First-principles data

compound & space group & case & functional & remark & result \\
\hline
Nb in place of one Sc atom 4.9 Å below the Al/Sc-terminated Al3Sc(111) surface & - & - & r²SCAN+rVV10 on rescaled rev-vdW-DF2 geometries & the same calculation in rev-vdW-DF2 missed its lab check on pure metals & substitution energy of Nb for Sc relative to bulk Nb and bulk Sc 0.47 eV \\
gas-phase reaction AlEt3 + HF → AlEt2F + C2H6 & - & - & transition-state theory on r²SCAN-D4//PBE0-D3(BJ) & not checked against measurements; the reactants first form a complex; the barrier from the reactants' complex may be much higher; at the collision or kT/h limit & base-10 logarithm of the per-molecule reaction rate in s⁻¹ at 200 °C and p(co-reactant) = 100 Pa 7.0 \\
Mo(110) (clean surface) & - & reaction MoCl5 → MoCl4* + Cl* at a full inhibitor layer of pyrrole (bound by pyrrole → C4H4N* + ½ H2; 4.6 per nm²), supercell area 1.54 nm², p_gas = 10 Pa & transition-state theory on optB88-vdW//r²SCAN+rVV10 & not checked against measurements; each molecule is taken to wait as the bound ion; from a constrained structure, not a true saddle; the adsorbed precursor is ionized, so this holds only at about one per cell; the inhibitors move aside, over an unknown barrier; the top may be a constrained point on the way into the layer; with estimated vibrations & activation energy for reaction out of the adsorbed state from the Arrhenius equation at 400 °C 1.71 eV; base-10 logarithm of the unimolecular rate constant from the adsorbed state in s⁻¹ at 400 °C -0.5; log10 of the gross forward rate per site in s⁻¹ at 400 °C, not corrected for the reverse reaction -0.5 \\
Ge & Fd-3m, cubic & slip by 1/6[11-2] on the (111) plane, glide set, free-electron concentration of 2×10²⁰ cm⁻³ & PBEsol on r²SCAN geometries & not checked against measurements & γus (normal relaxation only) 1511 mJ/m²; generalised stacking fault energy at complete slip, with relaxation restricted to the normal direction 71.0 mJ/m² \\
melt-quenched amorphous InGaZnO4 (quench rate 3 K/ps) & - & O atom (bonded to 2 Ga and 1 Zn; 2.69 Å from the defect) at an O vacancy (charge +2; the missing O was bonded to 1 In, 1 Ga and 2 Zn; nearest metals Zn at 2.1 Å, Zn at 2.2 Å, Ga at 2.2 Å, In at 2.3 Å and Ga at 2.9 Å) & r²SCAN & not checked against measurements; a learned potential made the glass; without the cell's charged background, about 0.2 eV higher per unit of positive charge; with the core hole its sign may differ & initial-state chemical shift of the O 1s binding energy from its mean in the defect-free film -0.07 eV; initial-state ΔBE(O 1s) vs. the same atom without the defect 0.15 eV \\
diamond cubic Si & Fd-3m & Pt on Si's site next to interstitial F, charge 0, spin 1/2, about Cs symmetry, nucleus: Si with 4 Si at 2.35 to 2.37 Å, 3.81 Å from the atom with the most spin, mean of 2 alike & r²SCAN on HSE06 geometries & sensitive to the k-mesh; the isotropic part lacks core polarization & isotropic hyperfine interaction with the ²⁹Si nucleus -28.5 MHz; ²⁹Si dipolar hyperfine coupling T (A∥ = a_iso + 2T) -3.39 MHz \\
shorted SrRuO3(001)/PbTiO3(001)/SrRuO3(001) MFM stack (tetragonal P4mm ferroelectric, SrO electrode termination) & - & ferroelectric thickness 17 cation layers, TiO2 terminal planes, -1% strain along both in-plane axes, cubic perovskite SrRuO3 contacts strained to match the film, abrupt interfaces, one domain, first layer next to the electrode that P points away from & r²SCAN+rVV10 & not checked against measurements & avg. cation Bader charge, cation plane no. 1 2.31 e; avg. cation Bader charge, cation plane no. 2 1.44 e; avg. cation Bader charge, cation plane no. 3 2.31 e; avg. cation Bader charge, cation plane no. 4 1.44 e; avg. cation Bader charge, cation plane no. 5 2.31 e; avg. cation Bader charge, cation plane no. 6 1.44 e \\
α-cristobalite SiO2(101) surface with a coverage of 4.9 F/nm² & - & etch step (*O)2SiF2 + CF2(g) → (*O)SiF2-CF2-*O (CF2 inserting into the Si-O back bond; once the site has reacted with 1 HF), 1.63 nm² surface cell & HSE06-D3(BJ)//r²SCAN+rVV10 & r2SCAN+rVV10 missed its lab check on barriers & barrier height ΔE‡ above the adsorbed pre-reaction complex 0.54 eV; ΔETS vs. isolated reactants 0.35 eV; reverse barrier height 1.13 eV; overall Ea (max. rise from any state to a later state) 0.54 eV \\
4H-SiC & P63mc & F on C's site, 4H polytype, hexagonal (h) C site, charge -1, F relaxed off the site, no free-carrier scattering, 1e20 defects/cm³, 300 K, relaxation-time approximation & r²SCAN + T-matrix and Boltzmann transport & this method missed its lab check on dopants that give free carriers; the defect's scattering is probably a little low & 50% accumulation frequency of the lattice thermal conductivity 2.4 THz; Λph at 50% cumulative κph 2800 nm \\
zincite (ZnO) & - & oxygen–zinc divacancy (V_O–V_Zn), charge +2, spin 1, about Cs symmetry, nucleus: Zn with 4 O at 1.94 to 2.01 Å, 2.01 Å from the atom with the most spin, mean of 2 alike, the lower in isotropic coupling's size of 2 such & PBEsol on HSE06 geometries & the isotropic part lacks core polarization & ⁶⁷Zn isotropic hyperfine interaction A_iso -7.89 MHz; Zn-67 anisotropic HFCC A_dip (A∥ = A_iso + 2A_dip) -0.99 MHz \\
rutile SnO2 & P4_2/mnm, tetragonal & tin-site iron, charge 0, spin 2, about D2h symmetry, nucleus: O with 1 Fe at 1.91 Å and 2 Sn at 2.11 to 2.12 Å, 1.91 Å from the atom with the most spin, mean of 4 alike & r²SCAN on HSE06 geometries & - & ¹⁷O quadrupole coupling constant 6.65 MHz; net spin within the atom's Voronoi cell 0.036 electrons \\
Al3Ni & Pnma, orthorhombic & interstitial oxygen & r²SCAN + defect scattering theory & not checked against measurements & Δρ0,avg/c in the dilute limit 27.0 μΩ cm per at.%; Δρ0,a/c in the dilute limit 27.8 μΩ cm per at.%; specific residual resistivity along the b axis (dilute limit) 22.9 μΩ cm per at.%; c-axis residual resistivity per atomic percent in the dilute limit 30.1 μΩ cm per at.% \\